Within DFT-LDA, a (010) slab of Ti5Sb [Cmmm] (19.5 Å thick) is found to have a work function Φ of 3.96 eV.
Within TASK, a neutral V vacancy in Ba2SrV2O8 [R-3m] (26-atom cell) (remark: doubtful: the cell's symmetry or starting geometry may have kept it from a lower structure) is found to have a total spin magnetic moment of the cell of 1 μB and a largest local magnetic moment (spin contribution) of 0.233 μB.